compound & symmetry & system & method & formation energy per atom [eV per atom] & measured \\
\hline
Ti$_{2}$Pt$_{3}$Ag & Pbcm & - & r2SCAN & -0.82 & - \\
CuAlSn$_{2}$ & P2$_{1}$ & - & r2SCAN & -0.06 & - \\
MgBeAl2O4F2 & Pnma & - & r2SCAN & -3.37 & - \\
KCo$_{3}$Ru$_{4}$O$_{12}$ & Im$\bar{3}$ & - & r2SCAN & -1.24 & - \\
Hf$_{2}$TiN$_{4}$ & Pnma & - & r2SCAN & -1.75 & - \\
AgMoPO$_{4}$F$_{2}$ & P$\bar{1}$ & - & r²SCAN+U & -2.12 & - \\
Fr2ScInCl6 & Fm-3m & - & HSEsol & -1.99 & - \\
Ru$_{4}$B & P6$_{3}$/mmc & - & r2SCAN & -0.08 & - \\
monoclinic Ca₂CuTeO₆ & No. 14 & - & r2SCAN & -2.03 & - \\
Cr$_{2}$O$_{5}$ (dichromium pentoxide) & Pmmn & - & r²SCAN+U & -1.71 & - \\
AgGaSnO$_{2}$ & P2/m & - & r²SCAN+rVV10 & -1.27 & - \\
MnCuAl$_{2}$ & P4/mmm & - & r2SCAN & -0.28 & - \\
Li$_{6}$O$_{2}$(O$_{2}$) & C2/m & - & r2SCAN & -1.75 & - \\
NbO(SeO3)F & P212121 & - & r²SCAN+rVV10 & -2.10 & - \\
FeB$_{3}$ & P2$_{1}$/m & - & r2SCAN & -0.10 & - \\
In$_{2}$Mo$_{3}$N$_{6}$ & P6$_{3}$/mcm & spin-paired calculation & r2SCAN & -0.28 & - \\
VSCl & C2/m & - & r²SCAN+rVV10 & -1.45 & - \\
Er2LuC2 & P-3m1 & - & r2SCAN & -0.44 & - \\
CmPS$_{3}$ & P2$_{1}$/c & - & r²SCAN+rVV10 & -1.17 & - \\
Mn$_{2}$Pd & Pmma & - & r2SCAN & -0.35 & - \\
CsAgMoS$_{4}$ & P4/n & - & r²SCAN+rVV10 & -0.79 & - \\
AuScO & Pbam & - & r²SCAN+rVV10 & -2.39 & - \\
TlYbZnCl$_{7}$ & P$\bar{1}$ & - & r2SCAN & -1.63 & - \\
Co$_{3}$Pd$_{5}$ & P4/mmm & - & r2SCAN & -0.03 & - \\
SnGeTe3 & P-31m & - & rev-vdW-DF2 & -0.13 & - \\
Rh$_{2}$O$_{3}$ (rhodium(III) oxide) & R$\bar{3}$c & - & r²SCAN+U+rVV10 & -0.96 & Rh2O3 (phase not stated): formation enthalpy -91.5 kcal/mol, or -0.794 eV/atom (298 K) \\
La$_{2}$Si$_{2}$Sb & R$\bar{3}$m & - & r2SCAN & -0.96 & - \\
InTi$_{2}$RuO$_{5}$ & Pm & - & r²SCAN+U & -2.48 & - \\
Ti$_{3}$VMn$_{2}$C & F$\bar{4}$3m & - & r2SCAN & -0.33 & - \\
LiMoAsS & R3m & - & r²SCAN+rVV10 & -0.83 & - \\
Th$_{3}$SbAs$_{3}$ & P$\bar{4}$ & - & r²SCAN+rVV10 & -1.43 & - \\
AlWN$_{3}$ & R$\bar{3}$ & - & r2SCAN & -0.76 & - \\